Calculated properties

According to r2SCAN+rVV10, Se4SiZr in C2/m, No. 12 has a magnetic moment of 0.00 μB per atom. At the HSE06 hybrid DFT level, CsFeMoO5 in P21 shows a magnetic moment of 0.00 μB per atom. According to HSE06 hybrid DFT, CdO7Sb2Sr in Imma, No. 74 has a magnetic moment of 0.00 μB per atom. According to r2SCAN meta-GGA, Hg2Zn3Te5 in C2 has a magnetic moment of 0.00 μB per atom. At the r2SCAN meta-GGA level, BIr in P-6m2, No. 187 shows a magnetic moment of 0.00 μB per atom. According to r2SCAN+U, CoCu2O2 in Cccm, No. 66 has a magnetic moment of 0.00 μB per atom. At the r2SCAN+rVV10 level, Co2Ge2MoTi in P-4m2, No. 115 shows a magnetic moment of 0.00 μB per atom. At the r2SCAN+rVV10 level, MoO7ScV in P-1, No. 2 shows a magnetic moment of 0.00 μB per atom.